Q: What does HSE give for silicon diselenide (No. 14) (-1% strain applied along the [010] axis)?
A: The lattice constant a is 7.898 Å, the b is 7.923 Å, the c is 15.89 Å, the crystal density is 3.807 g/cm^3, the mean NN distance is 2.282 Å and the minimum first-shell coordination distance d$_{min}$ of Se is 2.276 Å.
When unstrained SiSe2 (phase not stated) is measured, the density is 3.665 g/cm³.

Task: estimate the GGA-PBEsol result for ordered CsPbI$_{0.75}$Cl$_{2.25}$ (No. 6) ((100)-plane biaxial strain: +3%).
Answer: directional harmonic mean hole mass ⟨1/m$_h$*⟩⁻¹ 1.766 m₀, elastic strain energy 3.572 meV per atom and avg. in-plane stress (+ = tension) 0.544 GPa

Task: estimate the HSE06+D3(BJ) result for TiSnTaS$_6$ (No. 156).
Answer: V/N 19.2 Å³/atom

Q: What does r²SCAN give for Nb$_2$MoCrN$_4$ (No. 187)?
A: The density of states within about 0.2 eV of the Fermi energy is 0.453 states/eV per atom.

Task: estimate the vdW-DF3-opt1 result for carbon (No. 166) (-1% strain applied along the [0001] axis).
Answer: elastic strain energy 0.283 meV per atom and stress along the uniaxial loading direction (positive for tension) -0.440 GPa

Q: What does GGA-PBEsol give for InAl3N4 (Pm) (+2% biaxial strain in the (001) plane)?
A: The lattice constant a is 5.298 Å, the b is 3.263 Å, the c is 5.514 Å, the crystal density is 4.386 g/cm^3, the mean NN distance is 1.929 Å and the minimum first-shell coordination distance d$_{min}$ of Al is 1.853 Å.

Task: estimate the GGA-PBEsol result for ordered Sn$_{0.625}$Si$_{0.375}$ (No. 115) (remark: without LO-TO splitting).
Answer: ω$_{max}$(Γ) 381 cm⁻¹

Q: What does r²SCAN give for Li$_2$CuSbS$_4$ (No. 7) ((001)-plane biaxial strain: -1%)?
A: The computed minimum vertical band gap is 1.310 eV.

Task: estimate the GAM result for scandium aluminate (No. 11).
Answer: lowest zone-center optical phonon frequency (negative if imaginary) 124.1 cm⁻¹, direction-averaged optical dielectric constant 3.492 and long-wavelength refractive index n$_∞$ averaged over polarisation directions 1.869

Q: What does r²SCAN give for cubic iron trifluoride (No. 221) (parallel spin alignment)?
A: The net magnetization is 1.25 μB/atom.

Q: What does DFT-LDA give for Ca$_2$ScTaO$_6$ (No. 225)?
A: The computed minimum vertical band gap is 3.068 eV.

Q: What does r²SCAN give for germanium ditelluride (No. 205) (in the unit cell of PbTe$_2$)?
A: The Poisson's ratio (Voigt–Reuss–Hill average) is 0.132, the isotropic aggregate V$_P$ is 2.432 km/s, the transverse wave speed c$_T$ in a polycrystalline solid is 1.584 km/s and the Debye temperature derived from elastic moduli is 152.9 K.

Q: What does r²SCAN+D3(BJ) give for Pd$_5$SnTe$_2$ (No. 139) ((001)-plane biaxial strain: -1%)?
A: The lattice strain perpendicular to the (001) planes is 0.965 %.

Task: estimate the DFT-LDA result for CrRh4 (I4/m).
Answer: net magnetization 0.30 μB/atom

Task: estimate the rVV10 result for C$_4$H$_{12}$CuN$_2$O$_4$ (No. 14).
Answer: maximum spin magnetic moment on a single atom 0.583 μB

Task: estimate the optB88-vdW result for Al$_3$Y$_3$AgCuZn (No. 174) (in the unit cell of Mg$_3$Y$_3$AgCuZn).
Answer: density of states within about 0.2 eV of the Fermi energy 0.540 states/eV per atom